formula; space group; case; theory; result
Na3VOS3; Cmc21, No. 36; temperature: 300 K; r²SCAN; "intragrain lattice thermal conductivity along a for a grain size of 100 nm 1.0 W/m-K; lattice thermal conductivity κ_L of an individual 100 nm crystallite along the b axis 0.88 W/m-K; phonon thermal conductivity in the c direction inside one 100 nm grain 1.3 W/m-K"
CaTaO2N; Pmc21, No. 26; -; r²SCAN; "shortest Ta–N distance 1.91 Å; shortest Ta–O distance 2.01 Å; shortest Ca–O distance 2.32 Å"
YAsP4; P21/m, No. 11; temperature: 300 K; r²SCAN; "frequency ω at which the normalized cumulative κ_L reaches 50% 60 1/cm; frequency ω at which the normalized cumulative κ_L reaches 90% 129 1/cm"
Cs2CdBr2Cl2; I4/mmm, No. 139; -; r2SCAN+rVV10; heat of formation -1.85 eV/atom
KSn2Cl5; I4/mcm, No. 140; holes; HSE06+SOC; "Seebeck coefficient α for a doping density of 1e+18/cm³ at 900 K 753 μV/K; Seebeck coefficient α for a doping density of 1e+19/cm³ at 900 K 555 μV/K; Seebeck coefficient α for a doping density of 1e+20/cm³ at 900 K 356 μV/K; Seebeck coefficient α for a doping density of 1e+21/cm³ at 900 K 159 μV/K"
Ca2TeF2; I4/mmm; at 300 K; r²SCAN; "intragrain lattice thermal conductivity along a for a grain size of 100 nm 3.7 W/m-K; lattice thermal conductivity κ_L of an individual 100 nm crystallite along the b axis 3.7 W/m-K; phonon thermal conductivity in the c direction inside one 100 nm grain 1.8 W/m-K"
Sr2ZnO3; C2/c, No. 15; -; r²SCAN; heat of formation -2.53 eV/atom
Ba5ZrN4F2; Amm2, No. 38; electrons; r2SCAN+SOC; "Seebeck coefficient α for a doping density of 1e+18/cm³ at 900 K -590 μV/K; Seebeck coefficient α for a doping density of 1e+19/cm³ at 900 K -395 μV/K; Seebeck coefficient α for a doping density of 1e+20/cm³ at 900 K -207 μV/K; Seebeck coefficient α for a doping density of 1e+21/cm³ at 900 K -65 μV/K"